{"formula": "TlRe3Te4Cl2", "sg": "P-1", "xc": "HSE06 hybrid DFT", "calculated band-gap energy [eV]": 1.3}
{"formula": "NaPt2Te", "sg": "R-3m", "xc": "r2SCAN meta-GGA", "mean atomic volume [Å3/atom]": 23}